Simulation summary

tetragonal MnTaO2F4 (space group P4/mmm), 1 + 1 superlattice | PET-OMat-S (machine-learned potential) | bulk modulus: 115 GPa
tetragonal ZnAg2GeTe4 (space group I-4) | PET-OMat-S (machine-learned potential) | bulk modulus: 40 GPa
trigonal NbHfS2Te2 (space group P3m1) | rVV10 | bulk modulus: 35 GPa
orthorhombic GaAlSSe2 (space group Imm2), 1 + 1 superlattice | PET-OMat-S (machine-learned potential) | bulk modulus: 27 GPa
tetragonal chromium hafnium carbide (CrHfC2) (space group I41/amd) | PBEsol | bulk modulus: 235 GPa
monoclinic ZrHfCSi (space group Pm) | SevenNet-l3i5 (machine-learned potential) | bulk modulus: 155 GPa
rhombohedral CaAsH (space group R3m) | PBEsol | bulk modulus: 43 GPa
monoclinic PdCd2Cu2Au2 intermetallic (space group Pm), 2 + 2 superlattice | PET-MAD-S 1.6 (machine-learned potential) | bulk modulus: 102 GPa